## (100)-oriented Si0.5Ge0.5 in the 2×1 dimer reconstruction with one chemisorbed Cl at every dimer atom, surface Cl atom (bonded to Si; 1.9 Å below the adsorbate-free surface's top heavy atom) beside intact adsorbed RuO4, adsorption density 0.82 nm⁻²
r2SCAN+rVV10 results
remark: one random arrangement of the alloy; at best metastable, as a reacted form is lower; a bond of the surface opens
bond length Cl-Si: 2.11 Å

## InGaZnO4 (No. 10), complex formed by a Hf-for-In substitution and a missing Ga atom, cation-ordered structure, In site coordinated by 6 O, average distance 2.19 Å, total magnetic moment 1 μB for q = +1 and 2 μB for q = 0, metastable configuration for q = +1
HISS results
remark: may be a broken-symmetry spin state; one charge is never the lowest (negative U); such values missed their lab check
emission width at 0 K (electron capture at charge +1): 0.52 eV

## a-InGaO (In:Ga = 1:5), Ga atom (with a share of the trapped electrons; neighbours O at 1.89, 1.95 and 1.98 Å; nearest metal Ga at 2.59 Å; 1.41 Å from the defect) at an O vacancy (charge 0; the missing O was bonded to 3 Ga; nearest metals Ga at 1.4 Å, Ga at 1.6 Å, Ga at 2.8 Å, Ga at 3.2 Å and Ga at 3.4 Å)
DFT (r2SCAN) results
remark: not checked against measurements; a learned potential made the glass; with the core hole its sign may differ
initial-state Ga 1s binding-energy shift (relative to its element's mean in the defect-free film): 0.34 eV
initial-state Ga 1s binding-energy shift (relative to the same atom without the defect): 0.20 eV

## Rh (No. 225), (111) cleavage with Y replacing Rh atoms at the fracture plane, yttrium sheet concentration 4.0/nm², equivalent to 1 in every 4 primitive planar cells, neutral supercell, split at an interlayer distance of 2.19 Å and then relaxed, Y on the exposed face
DFT (r2SCAN) results
remark: r2SCAN probably overstates the clean faces' magnetism
work function (of the face with Y): 3.41 eV

## the aqueous cleavage of the Hf-O bond of HfF3-OSi(OH)3 (a cluster model of a silicate of Hf) by H2O2 (keeping its O-O bond), 3 further explicit waters, etchant at 1 mol/L, a path on which the metal first binds the new group
ωB97M-V/SMD//B3LYP-D4 results
remark: this method missed its lab check; includes the metal's uptake of water; the metal may hold too few waters; forms with a further bridge, which can be much lower, were left out
Gibbs energy of the second transition state relative to the separated reactants (2 H transfers, 25 °C): -43.9 kJ/mol
Gibbs energy of the third transition state relative to the separated reactants (Hf-O breaks, 25 °C): -43.0 kJ/mol

## a free-standing (0001) film of 7 cation layers cut from wurtzite (P63mc) AlN, 2×2 cell, with 3 × (OH⁻ added on the positive face and H⁺ added on the negative face), doped with 1 Sc for Al per 33 Å² cell, dopants in the outermost cation layer at the polarization's negative face
LDA on r2SCAN+rVV10 geometries results
remark: the same calculation in r2SCAN+rVV10 missed its lab check
segregation energy from the film's middle (negative if favorable): 0.120 eV per Sc

## TiO2(110) (rutile, clean surface), surface Ti atom (bonded to 5 O, and to Cl of the adsorbate; 1.3 Å below the adsorbate-free surface's top heavy atom; one of 3 alike) beside the adsorbed product of the step TiCl4 → TiCl3* + Cl*, adsorption density 0.87 nm⁻²
r2SCAN ΔSCF on r2SCAN+rVV10 geometries results
remark: its lab check passed, but had no case like this; the product may have lower forms; less sure, as electrons probably drifted into a level that the hole pulls down; less sure for a transition metal in a compound
core-level Ti 2p3/2 binding-energy shift (relative to the substrate's own line): 0.14 eV
final-state (screening) part of the Ti 2p3/2 shift (relative to the substrate's own line): -0.06 eV

## monoclinic HfO2, complex formed by an Al-for-Hf substitution and a Nb-for-Hf substitution, charge +1, spin 1/2, about C1 symmetry, nucleus: O with 3 Hf at 2.03 to 2.16 Å, 2.94 Å from the atom with the most spin
hybrid DFT (HSE06) results
remark: a lower, rearranged state exists
isotropic ¹⁷O hyperfine coupling a: -3.40 MHz
axial ¹⁷O hyperfine coupling b (A∥ = a + 2b): -3.88 MHz
quadrupole coupling eQVzz/h of ¹⁷O: -0.97 MHz
field-gradient asymmetry η: 0.58
net spin on the atom (in its Voronoi cell): 0.021 electrons
net s spin on the atom (in its PAW sphere): 0.001 electrons

## gaseous VH2, name: vanadium dihydride
r2SCAN-D4//ωB97X-D3(BJ) results
remark: not checked against measurements; this method's vertical and adiabatic electronic energies are in an impossible order, so at least one is poor
vertical electron affinity: 0.82 eV
adiabatic electron affinity: 0.76 eV

## Gd-doped polar orthorhombic HfO2 (Pca2₁) with Gd on 6.25% of cation sites and charge-compensating vacancies on 1.56% of O sites, (001)-oriented film at -2% biaxial strain, single Hf30Gd2O63 special quasirandom structure, lowest unconstrained polarization-switching path found for 32 formula units
HSE06 on r2SCAN+rVV10 geometries results
remark: not checked against measurements; the path passes a structure below both polar states
switching barrier: 30.9 meV per formula unit

## half-monolayer (2×1) phase of O in triply coordinated sites on Mo(110), surface Mo atom (bonded to O and 10 Mo, and to N of the adsorbate; 1.0 Å below the adsorbate-free surface's top heavy atom) beside reacted Hf(NEt2)4 (split into C12H30HfN3 (on O) and C4H10N (on Mo)), adsorption density 0.55 nm⁻²
r2SCAN ΔSCF on r2SCAN+rVV10 geometries results
remark: its lab check passed, but had no case like this; other products may be lower
core-level Mo 3d5/2 binding energy (from the Fermi level, calibrated to one measured line): 228.16 eV
core-level Mo 3d5/2 binding-energy shift (relative to the substrate's own line): 0.27 eV
initial-state part of the Mo 3d5/2 shift (relative to the substrate's own line): 0.36 eV
final-state (screening) part of the Mo 3d5/2 shift (relative to the substrate's own line): -0.09 eV

## ZnSe (F-43m) with P on 1.56% of the Se sites (3.4×10²⁰ cm⁻³), periodic array of neutral dopants, at the undoped r2SCAN lattice, no spin-orbit coupling
LAK on r2SCAN geometries results
remark: not checked against measurements
Fermi level below the valence band edge (undoped host with as many holes in rigid bands): 0.089 eV
density of states at the Fermi level (undoped host with as many holes in rigid bands): 5.8e+21 per eV per cm³

## ordered AlSb0.5As0.5 (No. 115), Ru at an interstitial site, atomically ordered alloy
r2SCAN+rVV10 results
distance from the Ru atom to its nearest neighbour, Al (charge +2): 2.68 Å
distance from the Ru atom to its nearest neighbour, Al (charge +1): 2.62 Å
distance from the Ru atom to its nearest neighbour, Al (charge 0): 2.62 Å

## (CH3)3CNH2 adsorbed on Ir(111) with a precoverage of 2.9 PF3 nm⁻², surface cell area 1.03 nm²
RPBE//rev-vdW-DF2 results
remark: the same calculation in rev-vdW-DF2 missed its lab check on clean surfaces
adsorption energy (negative if bound): -0.33 eV
change in adsorption energy from the clean surface (positive if weaker): 0.10 eV

## a-InZnO (In:Zn = 1:2), Zn atom (bonded to 3 O; to 4 O without the defect; 2.19 Å from the defect) at an O vacancy holding one H (charge -1; as H on metal; the missing O was bonded to 5 Zn; nearest metals Zn at 1.8 Å, Zn at 1.9 Å, Zn at 2.1 Å, Zn at 2.2 Å and Zn at 2.3 Å)
DFT (r2SCAN) results
remark: not checked against measurements; a learned potential made the glass; it may ionize in a larger cell; metals trap two of the electrons, and in HSE06 such forms are almost never as stable as charge +1; without the cell's charged background, about 0.2 eV higher per unit of positive charge; with the core hole its sign may differ
initial-state Zn 1s binding-energy shift (relative to its element's mean in the defect-free film): 0.70 eV
initial-state Zn 1s binding-energy shift (relative to the same atom without the defect): 0.46 eV

## amorphous mixed oxide of indium, gallium and zinc in the atomic proportions 4:2:3, O atom (bonded to 2 In, 1 Ga and 1 Zn; 2.67 Å from the defect) at an O vacancy holding two H (charge 0; as two H on metals; the missing O was bonded to 1 In, 1 Ga and 2 Zn; nearest metals Ga at 1.6 Å, Zn at 1.9 Å, In at 2.5 Å, Zn at 2.7 Å and Zn at 3.4 Å)
LAK on r2SCAN geometries results
remark: such values missed their lab check; a learned potential made the glass
quadrupole coupling C_Q of ¹⁷O: -2.25 MHz

## pre-reaction complex of the gas-phase protolysis Al(C2H5)3 + PH3 → Al(C2H5)2(PH2) + C2H6, calculated as a singlet
PBE0-D3(BJ)//ωB97X-D3(BJ) results
remark: not checked against measurements
enthalpy at 298 K relative to the separated reactants: -52.1 kJ/mol

## amorphous mixed oxide of indium, gallium and zinc in the atomic proportions 4:1:1, O atom (bonded to 3 In; 3.76 Å from the defect) at an O vacancy holding one H (charge -1; as H on metal; the missing O was bonded to 2 In, 1 Ga and 1 Zn; nearest metals Zn at 2.0 Å, In at 2.2 Å, In at 2.3 Å, Ga at 2.5 Å and Ga at 3.3 Å)
DFT (r2SCAN) results
remark: not checked against measurements; a learned potential made the glass; it may ionize in a larger cell; metals trap two of the electrons, and in HSE06 such forms are almost never as stable as charge +1; without the cell's charged background, about 0.2 eV higher per unit of positive charge; with the core hole its sign may differ
initial-state O 1s binding-energy shift (relative to its element's mean in the defect-free film): -0.51 eV
initial-state O 1s binding-energy shift (relative to the same atom without the defect): 0.00 eV

## As-terminated In0.5Ga0.5As(001)/Al2O3 heterostructure, O atom (bonded to 3 Al at 1.82 to 1.90 Å; 2.4 Å from the defect's centre; 3.5 Å into the amorphous Al2O3 from the interface) at an O vacancy (charge 0; 2.8 Å into the amorphous Al2O3 from the interface) in a stack
HSE06 ΔSCF results
remark: atoms' shifts narrowly missed their lab check; one small model of the interface; the alloy is an ordered stand-in
core-level O 1s binding-energy shift (relative to the mean line inside the amorphous Al2O3 without the defect): 0.42 eV

## IrSi (No. 62), Ag diffusion by exchange with a vacancy, Si-substitutional, in a pair with V_Si, axes chosen so that c > a > b
PBEsol on r2SCAN geometries results
remark: not checked against measurements
solute-vacancy binding energy (positive if they attract): 0.39 eV

## N vacancy with added H near the SiO2/GaN(1-100) interface, located in GaN, interface 1 at a distance of 0.5 Å
hybrid DFT (HSE06) results
remark: one site in one model; includes a wider rearrangement of the stack; its depth differs with its charge; not checked against measurements
binding energy (positive if bound) relative to a free H atom (charge +2 before and after): 3.12 eV
binding energy (positive if bound) relative to a free H atom (charge +1 before and after): 2.06 eV

## a-InGaO (In:Ga = 1:2), Ga atom (bonded to 4 O at 1.82 to 1.86 Å), undefected host, quenched structure no. 6
DFT (r2SCAN) results
remark: such values missed their lab check; a learned potential made the glass
quadrupole coupling C_Q of ⁷¹Ga: -9.6 MHz
field-gradient asymmetry η: 0.26

## ordered Hf0.5Zr0.5O2 (No. 7), missing Hf atom, net magnetization 0 μB (q = 0), 1 μB (q = -1)
r2SCAN + one-dimensional multiphonon theory with HSE06 coupling results
remark: the same atoms are lower as another defect; a lower electronic state was found; the carrier changes its orbital on the way; one vibration describes it poorly; the host also self-traps holes; other routes probably dominate; such values missed their lab check badly, and real capture can be far faster
direct multiphonon capture cross-section at 300 K (hole capture at charge -1): 5.7e-21 cm²

## the reaction SiBrCH3* → SiCH3* + Br* on W(110)
rev-vdW-DF2 results
remark: this method missed its lab check; no saddle, as the path falls straight to the products
energy of the proposed path's top above the adsorbed reactant: 0.10 eV

## the reaction TiCpCl3* + H* → TiCl3* + CpH* on Si/Ti-terminated C54-TiSi2(131) (axes a < b < c)
harmonic transition-state theory on r2SCAN+rVV10//rev-vdW-DF2 results
remark: the same calculation in rev-vdW-DF2 missed its lab check on barriers; the saddle is only one stage's, and another may be higher; DFT didn't follow the whole path
log10 of the forward rate constant in s⁻¹ (200 °C, per site at unit coverages): -4.7
log10 of the forward rate constant in s⁻¹ (300 °C, per site at unit coverages): -1.7
log10 of the forward rate constant in s⁻¹ (400 °C, per site at unit coverages): 0.4
log10 of the backward rate constant in s⁻¹ (300 °C, per site at unit coverages): -8.0

## diamond-cubic Ge, Ga–vacancy pair, at the measured lattice, charge 0, spin 1/2, about Cs symmetry, nucleus: Ga with 3 Ge at 2.42 to 2.43 Å, part of the defect, 3.98 Å from the atom with the most spin
DD-PBE0 on HSE06 geometries results
remark: sensitive to the k-mesh; the isotropic part lacks core polarization
isotropic ⁶⁹Ga hyperfine coupling a: 13.9 MHz
axial ⁶⁹Ga hyperfine coupling b (A∥ = a + 2b): 1.19 MHz

## gaseous V(tBu)Cl3, name: (tert-butyl)trichlorovanadium
ωB97X-D3(BJ) results
lowest Hirshfeld spin population on one Cl atom: 0.02
highest Hirshfeld spin population on one Cl atom: 0.03

## hexagonal La2O3 (No. 164), Co-for-La substitution, under the most favourable growth conditions for the dopant, Δμ_Co = -2.03 eV and Δμ_La = -7.53 eV relative to the elemental phases
r2SCAN with HSE06 band edges results
remark: not checked against measurements
formation energy with Fermi level at valence band top (charge +4): -2.29 eV
formation energy with Fermi level at valence band top (charge +3): -1.60 eV
formation energy with Fermi level at valence band top (charge +2): -0.22 eV
formation energy with Fermi level at valence band top (charge +1): 0.01 eV
formation energy with Fermi level at valence band top (charge 0): 1.57 eV
formation energy with Fermi level at valence band top (charge -1): 4.00 eV

## initially clean Cu(111) with 9.1 Cl atoms added per nm², recoil ejection of Cu from the surface, kick along the outward normal to Cu, 9 Cu-Cu and 3 Cu-Cl bonds to the surface, 1.60 Å below the highest atom, 0.66 nm² cell at 0 K
DFT (r2SCAN) results
mean length of its Cu-Cu bonds to the surface (before the kick): 2.60 Å
mean length of its Cu-Cl bonds to the surface (before the kick): 2.50 Å
Bader charge of the kicked Cu (before the kick): 0.36 e
mean Bader charge of the Cl bonded to it (before the kick): -0.48 e
mean Bader charge of the Cu bonded to it (before the kick): 0.16 e

## gaseous B2Br4, name: diboron tetrabromide
binary-encounter-Bethe (BEB) theory on Hartree-Fock orbitals with an ωB97M-V threshold results
remark: this method missed its lab check
peak total electron-impact ionization cross section: 18.3 Å²

## MoSi2 (No. 139), In diffusing interstitially
DFT (r2SCAN) results
remark: not checked against measurements; may not be converged with the cell's size; a lower, disordered structure isn't counted
solution energy at the highest saddle (against bulk In): 9.29 eV

## lone Sb ad-atom on Re(0001)
DFT (PBEsol) results
remark: not checked against measurements
adsorption energy from the free atom (negative if bound): -4.457 eV